Formula  Space group  Theory  Site magnetic moment (max.) [μB]  Magnetic polarization J [T]  Spin polarization ratio at the Fermi energy (absolute value) [%]  E(lowest non-FM order) − E(FM) [meV per magnetic atom]
Gd2Pd  Pnma, orthorhombic  r²SCAN  7.23  2.31  20  16